freestanding (110)-oriented ZrO₂ thin film 8 cation layers thick, cut from the ferroelectric orthorhombic Pca2_1 phase, polar along c, each face carrying 1 NH₃ per 37 Å² surface cell
functional: r2SCAN+rVV10
remark: not checked against measurements
effective CN in cation plane 1, numbered from the surface inward and averaged over both faces: 5.9
effective CN in cation plane 2, numbered from the surface inward and averaged over both faces: 6.3
effective CN in cation plane 3, numbered from the surface inward and averaged over both faces: 6.8
effective CN in cation plane 4, numbered from the surface inward and averaged over both faces: 6.7

vacuum-separated Hf₀.₅Zr₀.₅O₂ (010) slab containing 6 cation layers and constructed from the monoclinic structure (space group P21/c), alternating Hf/Zr layers, coverage of 3 H₂O per 27 Å² surface cell on each side
functional: r2SCAN+rVV10
remark: not checked against measurements; some molecules are loosely bound and turn easily; sensitive to the arrangement of H
effective coordination number (ECoN) of cation layer 1 from the higher-vacuum-level surface: 6.8
effective coordination number (ECoN) of cation layer 2 from the higher-vacuum-level surface: 6.8
effective coordination number (ECoN) of cation layer 3 from the higher-vacuum-level surface: 6.8
effective coordination number (ECoN) of cation layer 4 from the higher-vacuum-level surface: 6.8
effective coordination number (ECoN) of cation layer 5 from the higher-vacuum-level surface: 6.8
effective coordination number (ECoN) of cation layer 6 from the higher-vacuum-level surface: 6.8